First-principles data

## 4H-SiC, silver-for-silicon substitution, 4H polytype, charge +1, spin 1, on the hexagonal site of Si, about C1 symmetry, nucleus: C with 3 Si at 1.85 to 1.86 Å and 1 Ag at 2.15 Å, with the most spin, mean of 2 alike
PBEsol on HSE06 geometries results
isotropic ¹³C hyperfine coupling a: 15.0 MHz
axial ¹³C hyperfine coupling b (A∥ = a + 2b): 15.8 MHz
net spin on the atom (in its Voronoi cell): 0.360 electrons

## diamond (C), substitutional nickel, charge 0, spin 1, about C3v symmetry, nucleus: C with 3 C at 1.49 to 1.52 Å and 1 Ni at 1.76 Å, 1.76 Å from the atom with the most spin, mean of 3 alike
DD-PBE0 on HSE06 geometries results
isotropic ¹³C hyperfine coupling a: 21.9 MHz
axial ¹³C hyperfine coupling b (A∥ = a + 2b): 16.7 MHz
net spin on the atom (in its Voronoi cell): 0.265 electrons